r²SCAN run on BaSrZr2O6 (Cmmm) finished: energy relative to the Pmm2 phase = -3.14 meV atom⁻¹
MACE-MPA-0 (machine-learned potential) run on Pb2HfTiO6 (P4mm) finished: energy relative to the Pmm2 phase = -3.44 meV atom⁻¹